Calculations on a Si–H defect pair (Si$_{\mathrm{La}}$–H$_{\mathrm{i}}$) in hexagonal lanthanum oxide (q = -2) with r2SCAN meta-GGA yield a La Bader charge (one atom, 5.1 Å from the defect center) of 2.08 e, an O Bader charge (one atom, 5.5 Å from the defect center) of -1.41 e and a La Bader charge (one atom, 7.3 Å from the defect center) of 2.08 e. With rev-vdW-DF2, we obtain for the band of the N-H stretch of hydrogen-bonded NH bonded to two Si (the lower in wavenumber of 2 such; one mode per cell) at the reacting site before the step N-H* + N-Hf(NH2)3* → (N)2Hf(NH2)2* + NH3 (earlier: HfCl4 binds at N-H and loses Cl as HCl, then NH3 replaces the grafted group's Cl with NH2, releasing HCl (three times)) on NH$_{2}$/NH-terminated β-Si$_{3}$N$_{4}$(0001) (6.0 NH$_{2}$ nm⁻², 6.0 NH nm⁻²) (cell covering 1.5 square nanometres) (remark: not checked against measurements) an infrared intensity I$_{⊥}$ (per cell, field perpendicular to the surface plane) of 43 km/mol. Calculations on a Sn–Cu defect pair (Sn$_{\mathrm{Si}}$–Cu$_{\mathrm{i}}$) in diamond cubic silicon (charge 0, spin 1/2, about C2v symmetry, nucleus: Si with 4 Si at 2.36 Å, 4.71 Å from the atom with the most spin, mean of 2 alike) with r²SCAN on HSE06 geometries (remark: probably depends on the cell's size) yield a ∫(ρ↑ − ρ↓) dV over the atom's Voronoi cell of 0.004 electrons. With TASK, we obtain for an O vacancy with added H near the interface of amorphous HfO2 on amorphous InGaZnO4 (2.0 Å into the amorphous InGaZnO4 from interface 2) (remark: one site in one model; a metastable level in HSE06; the passivant doesn't stay bonded at the defect; its depth differs with its charge; the same calculation in HSE06 missed its lab check) a Fermi level above the amorphous InGaZnO$_{4}$ VBM at which charge states +2 and +1 have equal formation energy of 1.37 eV. Calculations on the band of the rock of CH3 bonded to C (mixed with the C-C stretch of CH3 bonded to C; the 2nd highest in wavenumber of 3 such; 3 modes per cell) at the reacting site after the step N-H* + Hf(NEtMe)4 → N-Hf(NEtMe)3* + HNEtMe on (101) facet of SiO$_{2}$ (α-cristobalite) terminated by NH$_{2}$ at an areal density of 4.9 nm⁻² (cell covering 1.6 square nanometres) with DFT (PBEsol) (remark: not checked against measurements; one of several forms of this termination; the product may have lower forms; rough, from few k-points) yield a per-cell infrared absorption intensity summed over x and y in the surface plane of 16 km/mol. With RPBE + transition-state theory with a kT/h prefactor, we obtain for an As DB with one Al, one Ga and one In back bond near the Al$_{2}$O$_{3}$/As-terminated In$_{0.5}$Ga$_{0.5}$As(001) interface (1.0 Å into the In0.5Ga0.5As from interface 2, the lower As-terminated (001) face of In0.5Ga0.5As against Al2O3, total charge 0, reaction: As-H + NH3 → As-NH2 + H2) (remark: one path at one site in one model; not checked against measurements) a decadic logarithm of the forward rate constant in 1/s, corrected for zero-point energy, at 125 °C of -12.3, a decadic logarithm of the forward rate constant in 1/s, corrected for zero-point energy, at 400 °C of -1.7, a log10 of the backward rate constant in s⁻¹, including ZPE correction, at 125 °C of -1.2 and a log10 of the backward rate constant in s⁻¹, including ZPE correction, at 400 °C of 4.8. Calculations on a shorted capacitor of polar (Pca21) ZrO2 (001) between Mo(110) electrodes (8 cation planes thick, bcc Mo strained to fit the film, abrupt single-domain model, polarization counted from cubic fluorite, with 1/2 O removed and 1/2 F added for each outermost cation at its top interface, polarized toward the top interface, planes counted from the interface that the polarization points away from) with r²SCAN+rVV10 (remark: not checked against measurements) yield a N(E$_{F}$) in cation plane 1 of 0.088 per eV per cation, a N(E$_{F}$) in cation plane 2 of 0.0053 per eV per cation, a N(E$_{F}$) in cation plane 3 of 0.00027 per eV per cation, a N(E$_{F}$) in cation plane 4 of 2.6e-05 per eV per cation, a N(E$_{F}$) in cation plane 5 of 5e-05 per eV per cation and a N(E$_{F}$) in cation plane 6 of 0.00065 per eV per cation. With RPBE//rev-vdW-DF2, we obtain for the dissociation of adsorbed CHC into adsorbed CH and adsorbed carbon on the Mo/Si-terminated tetragonal MoSi$_{2}$(110) surface an energy barrier for the surface reaction from the adsorbed initial state of 1.24 eV. With rev-vdW-DF2 on r²SCAN+rVV10 geometries, we obtain for the reaction Zn-O + NH3 → Zn-NH2 + H-O of one molecule with one Zn-O bond in ZnSnO$_{3}$ with an amorphous structure (lowest value found among bonds of this type) (remark: the same calculation in r2SCAN+rVV10 missed its lab check on reaction energies; a learned potential made the glass; the search is unsure in glasses with a metal; the attacked bond doesn't fully break; includes a lasting rearrangement of the glass) an E(product) − E(empty glass) − E(free molecule) of 0.24 eV. With PW6B95-D3(BJ)//ωB97X-D3(BJ), we obtain for the reactant complex of the gas-phase abstraction Ru(C2H5)Cp(CO)2 + Br → Ru(CH3CH)Cp(CO)2 + HBr (doublet spin state) (remark: not checked against measurements) a H − H(separated reactants) at 298 K of -74.1 kJ mol⁻¹. Calculations on Ag diffusion in the fcc Ir matrix, away from grain boundaries with r2SCAN meta-GGA (remark: this method missed its lab check) yield an E$_{m}$(Ag_Ir–V_Ir) of 2.58 eV. With HSE06 hybrid DFT, we obtain for V$_{\mathrm{O}}$-mediated Cl$_{\mathrm{O}}$ diffusion in zirconium silicate (space group I4$_{1}$/amd) (path: the lowest for long-range travel, charge +1) (remark: not checked against measurements) an E$_{mig}$ of 4.25 eV, a pressure derivative of the migration barrier, dE_m/dP of 0.2 Å³, a slope of migration energy vs. tensile biaxial strain in the (001) plane of -51 meV/%, a (∂E$_{m}$/∂ε)_min over orientations, uniaxial stress along [100], tension positive of -144 meV/% and a maximum strain derivative of the migration barrier over orientations, uniaxial stress along [100] (tensile strain positive) of 95 meV/%. Calculations on InAs (F-43m) with Sn on 3.12% of the As sites (5.6×10²⁰ cm⁻³) (periodic array of neutral dopants, at the undoped r2SCAN+rVV10 lattice, no spin-orbit coupling) with HSE06 on r²SCAN geometries (remark: not checked against measurements) yield a hole–dopant coupling strength (RMS matrix element × cell volume, Δk = 0.52 Å⁻¹, 0.24 eV from the VBM) of 170 eV Å³. Calculations on SiH$_{2}$I adsorbed on the CH$_{2}$CHCH$_{2}$-precovered Si-terminated CoSi$_{2}$(111) surface (6.3 CH$_{2}$CHCH$_{2}$/nm²) (1.12 nm² of surface per periodic cell) with rev-vdW-DF2 (remark: the surface itself rearranges; the layer rearranges into a higher form than its reference, and a lower one may exist; the search may have missed a lower arrangement of the layer) yield a nearest-neighbour Si_ads–Co_surf distance of 2.22 angstrom, a minimum Si(ads)-Si(surf) bond distance of 2.46 angstrom, a nearest-neighbour H_ads–Si_surf distance of 1.68 angstrom, a longest Si-H bond length in the adsorbate of 1.72 angstrom and a Si–I bond length in the adsorbate of 2.55 angstrom. With r2SCAN meta-GGA, we obtain for an In atom (neighbours O at 2.14, 2.16, 2.19, 2.24 and 2.46 Å; H at 1.87 Å; nearest metal Zn at 2.97 Å; 1.87 Å from the defect) at an O vacancy holding one H (charge 0; as H on metal; the missing O was bonded to 3 In and 1 Zn; nearest metals Zn at 1.9 Å, In at 2.0 Å, In at 2.3 Å, In at 2.6 Å and Zn at 3.7 Å) in a-InGaZnO (In:Ga:Zn = 1:1:2) (remark: not checked against measurements; a learned potential made the glass; it may ionize in a larger cell; this method's Ga and In couplings were 30 to 70% too small in two measured radicals; the isotropic part lacks core polarization; this form is never the stable one in HSE06) a ¹¹⁵In isotropic hyperfine coupling constant of 1050 MHz, a ¹¹⁵In A-tensor principal value (smallest by absolute value) of 1019 MHz, a ¹¹⁵In hyperfine interaction along the principal axis of second-strongest coupling of 1021 MHz and a ¹¹⁵In A-tensor principal value (largest by absolute value) of 1110 MHz. With PBEsol on r²SCAN+rVV10 geometries, we obtain for a free-standing α-Al$_{2}$O$_{3}$(0001) slab (corundum, R$\bar{3}$c) with 7 cation layers (p(2×2), bare surfaces, 1 In_Al per 78 Å² cell in the top cation layer, hkl on a = 4.8, b = 4.8, c = 13.0 Å) (remark: the same calculation in r2SCAN+rVV10 missed its lab check) an E(In at site) − E(In at mid-film), negative if favorable of -0.761 eV per In. With rev-vdW-DF2, we obtain for an ordered monolayer of the carboxylic acid C8H8O2 (R-COOH → RCOO* + H*, R = benzyl, H* on a surface anion) on bare w-ZnO(10$\bar{1}$0) (remark: this kind of calculation missed its lab check) a grafting density giving the lowest per-molecule energy (of 2.39, 2.98 and 3.98) of 2.39 molecules/nm². Calculations on an ordered monolayer of the carboxylic acid C7H6O2 (R-COOH → RCOO* + H*, R = phenyl, H* on a surface anion) on bare RuO2(110) (3.4 molecules per nm², 2 per cell) with rev-vdW-DF2 (remark: this kind of calculation missed its lab check; r2SCAN+rVV10's magnetism here may be an artefact; such changes were mostly too negative; without spin, though the layer may be magnetic) yield a work function difference (coated minus uncoated) of -1.10 eV. With r2SCAN meta-GGA, we obtain for cleavage through a sheet of P on Mo sites in the (100) plane of Mo (space group Im-3m) (2.52 P per nm² or 1 per 4 primitive cells of the plane, neutral cell, cut between atomic planes 1.58 Å apart) (remark: not checked against measurements; r2SCAN probably overstates the clean faces' magnetism) a relaxed work of separation W$_{sep}$ (both surfaces combined) of 5.90 J m-2. With r²SCAN on r²SCAN+rVV10 geometries, we obtain for an F atom (in C2F3O2; bonded to C; one of 3 alike) of reacted CF3COOH (split into C2F3O2 (on Zr) and H (on O)) on clean ($\bar{1}$11)-oriented monoclinic ZrO$_{2}$ surface (adsorbate coverage of 0.75 per nm²) (remark: other products may be lower) a Bader charge on F in the ground state of -0.66 e, a q$_{Bader}$(F) with the core hole (hole charge included) of 0.08 e and an adsorbate Bader electron gain in the core-hole state (overstates charge transfer) of 0.12. With rev-vdW-DF2//r²SCAN+rVV10, we obtain for anatase TiO$_{2}$(001) following replacement of oxygen by chlorine on the bare surface, 3.1 O/nm² removed and 2 Cl added per O (simulation cell with a 1.28 nm² cross-section parallel to the surface) (remark: a rebuilt layer, which a real surface needn't reach; the starting surface has a lower form) a shift of the vacuum level from the unmodified surface, relative to the potential deep in the slab of 1.16 eV. Calculations on Be on Ga's site next to a vacancy of As in zinc-blende GaAs (space group F-43m) (charge +1, spin 1/2, about Cs symmetry, nucleus: As with 4 Ga at 2.45 to 2.47 Å, 2.45 Å from the atom with the most spin) with PBEsol on HSE06 geometries (remark: this charge is never the stable one) yield a C$_{Q}$(⁷⁵As) of 23.6 MHz and a ∫(ρ↑ − ρ↓) dV over the atom's Voronoi cell of 0.043 electrons. With RPBE on r²SCAN+rVV10 geometries, we obtain for a shorted capacitor of wurtzite Al0.86B0.14N (0001) between Mo-ended MoN(0001) electrodes (8 cation planes thick, ordered alloy with zigzag chains of the rarer cation, NiAs-type MoN strained to fit the film, single domain) (remark: the same calculation in r2SCAN+rVV10 missed its lab check; the electrode is strained by up to 6.4%; an interface reacted; includes any change in the interface's bonding) an n-type Schottky barrier for P away from the electrode relative to P toward it of -0.19 eV. With r2SCAN meta-GGA, we obtain for a Zn atom (neighbours O at 1.86, 1.88 and 1.91 Å; nearest metal Ga at 3.10 Å; 2.3 Å from the defect) at an O vacancy (charge +1; the missing O was bonded to 2 Ga and 1 Zn; nearest metals Ga at 1.7 Å, Zn at 2.3 Å, Ga at 3.1 Å, Ga at 3.3 Å and Ga at 3.4 Å) in amorphous GaZnO_x (Ga/Zn = 2/1) (remark: a learned potential made the glass; it may ionize in a larger cell; this form is never the stable one in HSE06) an integrated s spin density within the atom's PAW sphere of 0.003 electrons, a p-projected spin density integrated over the atomic PAW sphere of 0.004 electrons and an atomic d spin population ρ$_{d}$ within the PAW radius of 0.006 electrons. With r2SCAN meta-GGA, we obtain for Ca$_{\mathrm{i}}$ diffusion in tungsten mononitride (space group Pm$\bar{3}$m) a net Bader charge of the Ca atom in the transition state of 1.20 e, a m_Ca at the TS of 0.01 Bohr magnetons, a relaxation volume at the saddle point of 17.3 Å³ and a minimum Ca-N distance at the transition state of 2.16 angstrom. Calculations on a 5-layer stack of MoSe2 in AbA CaC AbA BcB CaC stacking (sites lettered from the bottom, anions in capitals) with r²SCAN+rVV10 (remark: not checked against measurements) yield a mean electrostatic potential at the atomic positions in layer 5 referenced to that in layer 4 (bottom layer counted first) of -55.9 mV and a charge transfer (CT) in electrons from lower layer 4 to upper layer 5 of 1.58 ×10¹² cm⁻². With ωB97M-V//ωB97X-D3(BJ), we obtain for the gas-phase silylation Ir(acac)3 + SiH4 → Ir(SiH3)(acac)2 + Hacac (Hacac: acetylacetone (enol), acac: acetylacetonate) (remark: not checked against measurements) a ΔH$_{rxn}$ at 298 K of 13.1 kJ mol⁻¹, a reaction Gibbs energy Δ$_{r}$G at 100 °C and 1 bar of -12.2 kJ mol⁻¹, a reaction Gibbs energy Δ$_{r}$G at 200 °C and 1 bar of -19.4 kJ mol⁻¹, a reaction Gibbs energy Δ$_{r}$G at 300 °C and 1 bar of -26.5 kJ mol⁻¹ and a reaction Gibbs energy Δ$_{r}$G at 400 °C and 1 bar of -33.7 kJ mol⁻¹. With DFT (PBEsol), we obtain for bulk diffusion of Be in Rh (remark: the same calculation in r2SCAN missed its lab check) an energy penalty for substitutional occupancy by Be relative to its most stable state there of 0.00 eV, an energy of the Be–vacancy complex on Rh sites above the most stable Be configuration there of 2.04 eV and an energy penalty for Be as an interstitial or interstitialcy relative to its most stable state there of 1.51 eV. With r2SCAN meta-GGA, we obtain for a Mg–Sc defect pair (Mg$_{\mathrm{Hf}}$–Sc$_{\mathrm{Hf}}$) in monoclinic hafnium oxide (ground-state configuration in each charge state) (remark: not checked against measurements) a P$_{min}$ (q = -1, E$_{F}$ at VBM), lowest principal value of the elastic dipole tensor P$_{ij}$ (P > 0 for expansion) of -6.4 eV, a middle of the three eigenvalues of the elastic dipole P, charge state q = -1, Fermi level pinned at the VBM, P > 0 for expansion of -1.2 eV and a largest principal value of the elastic dipole tensor in charge state -1 with the Fermi level at the VBM (positive for lattice expansion) of 7.3 eV. With r2SCAN meta-GGA, we obtain for a N–Na defect pair (N$_{\mathrm{O}}$–Na$_{\mathrm{Mg}}$) in rock-salt magnesium oxide (charge +4, Cs symmetry, local vibrational mode: the 2nd highest of 3) (remark: its lab check passed, but had no case like this) a harmonic frequency of 797 cm⁻¹ and a harmonic frequency ω with nitrogen-15 substituted for the defect's nitrogen-14 atom of 782 cm⁻¹. With HSE06 hybrid DFT, we obtain for an O–S defect pair (O$_{\mathrm{P}}$–S$_{\mathrm{P}}$) in zinc-blende indium phosphide (charge +1, spin 1/2, about Cs symmetry, nucleus: In with 1 O at 2.31 Å, 2 P at 2.58 Å and 1 S at 2.72 Å, with the most spin) (remark: this charge is never the stable one) a ∫(ρ↑ − ρ↓) dV over the atom's Voronoi cell of 0.157 electrons, a PAW-sphere s spin population of the atom of 0.080 electrons and a p-projected spin magnetization within the atom's PAW sphere of 0.051 electrons. With r2SCAN meta-GGA, we obtain for a Ga atom (neighbours O at 1.81, 1.87, 1.88 and 1.89 Å; nearest metal Ga at 2.95 Å; 4.23 Å from the defect) at an O vacancy holding one H (charge 0; as H on metal; the missing O was bonded to 3 Ga; nearest metals Ga at 1.8 Å, Ga at 2.1 Å, Ga at 2.1 Å, In at 3.2 Å and Ga at 3.4 Å) in amorphous InGaO_x (In/Ga = 1/5) (remark: not checked against measurements; a learned potential made the glass; it may ionize in a larger cell; this method's Ga and In couplings were 30 to 70% too small in two measured radicals; the isotropic part lacks core polarization; this form is never the stable one in HSE06) a ⁶⁹Ga Fermi-contact hyperfine constant of 99.0 MHz, a smallest-magnitude ⁶⁹Ga A-tensor principal value of 97.0 MHz, a principal ⁶⁹Ga HFCC (middle in magnitude) of 97.0 MHz and a gallium-69 principal hyperfine parameter A of largest magnitude of 104 MHz.